DFT results

According to r²SCAN, a neutral Ge vacancy defect (v<sub>Ge</sub>) (site 2 of 5) in CGe<sub>5</sub>Si<sub>4</sub>Sn<sub>2</sub> (#1) (24 atoms per supercell) has an average nearest-neighbor outward relaxation at the defect site of -0.457 Å and a largest host-atom relaxation distance of 1.753 Å.

At the optB88-vdW level, GeSe<sub>4</sub>Sn (#10) shows a formation energy of -0.22 eV per atom.

According to PET-MAD-S 1.6 (machine-learned potential), AgCs<sub>2</sub>F<sub>6</sub>Na (#139) has an isotropic shear modulus μ (Hill approximation) of 20.18 GPa, a Hill-averaged Young's modulus of 50.88 GPa, a Γ-point frequency of the computational cell's topmost phonon branch of 527.1 cm⁻¹, a Poisson's ratio from the Hill-averaged bulk and shear moduli of 0.260, a longitudinal wave velocity of the polycrystalline aggregate of 3.607 km/s and a polycrystalline transverse sound velocity of 2.053 km/s.

At the SCAN level, the (100) surface of Al<sub>3</sub>Ga<sub>2</sub>Sb<sub>5</sub> (#44) (8.7 Å thin film) (remark: doubtful: it includes the strain energy of another functional's geometry) shows a specific surface energy of 0.65 J/m².

According to GGA-PBE, a neutral Nb vacancy defect (v<sub>Nb</sub>) in a sheet of NbSe<sub>2</sub> (in the selenium-rich limit, using a cell of 36 atoms) (remark: doubtful: it includes the strain energy of another functional's geometry) has a defect formation energy of 2.11 eV.

At the GGA-PBEsol level, B<sub>2</sub>MnV (#38) shows a magnetic moment of 0.33 μB/atom.

At the GGA-PBE level, a neutral Si vacancy in Mg2SnSiN4 (I-4) (32-atom cell) shows a net magnetic moment of the simulation cell (spin only) of 4.001 Bohr magnetons.

According to Stillinger-Weber (force field), Cd<sub>3</sub>S<sub>3</sub>Te<sub>2</sub>Zn<sub>2</sub> (#1) has a volume per atom of 25.9 Å³ per atom.

Measurements on HfC (phase not stated) find a mean surface energy of 1.825 J/m² (1773 K, multiphase equilibrium). At the GGA-PBE level, the (001) surface of rock-salt HfC (Fm-3m) (9.3 Å film) shows a specific surface energy of 1.75 J/m².

When CdTe (cubic, F-43m) is measured, the electron affinity is 4.4 eV. At the GGA-PBE level, the (11-20) surface of wurtzite CdTe (P63mc) (4.7 Å film) shows an E<sub>vac</sub> − E<sub>CBM</sub> of 3.38 eV.

According to GGA-PBEsol, Cd<sub>2</sub>MgO<sub>6</sub>Zn<sub>3</sub> (#8) has a calculated energy gap of 0.43 eV.

At the GGA-PBEsol level, ZnGeHfSnO6 (R3) (remark: doubtful: the cell and its end members may not have kept one structure) shows a mixing energy relative to ZnGeSn<sub>2</sub>O<sub>6</sub> and ZnGeHf<sub>2</sub>O<sub>6</sub> in the R3 structure of 5.527 meV/atom.

At the DFT-LDA level, the (110) surface of pyrite-type PdSe<sub>2</sub> (4.4 Å thin film) (remark: doubtful: it includes the strain energy of another functional's geometry) shows a specific surface energy of 0.78 J/m².

According to r²SCAN, the (11-20) surface of HfSe<sub>4</sub>Zr (#166) (4.9 Å thin film) has an E<sub>vac</sub> − E<sub>CBM</sub> of 4.72 eV.

At the DFT-LDA level, a freestanding sheet of As<sub>4</sub>I<sub>3</sub>P<sub>3</sub> (#8) (number of layers: 2) (remark: doubtful) shows a WF of 4.99 eV.

According to GLLB-SC, GeMg<sub>4</sub>N<sub>8</sub>Si<sub>2</sub>Sn (#1) has an electron effective mass of 0.34 mₑ.